Simulation summary

GGA-PBEsol gives Ni2NH (P-4m2) an avg. Fermi velocity vF of 1.794 10⁵ m/s. LDA predicts that PbGe (P63mc) (remark: doubtful) has an avg. Fermi velocity vF of 4.964 10⁵ m/s.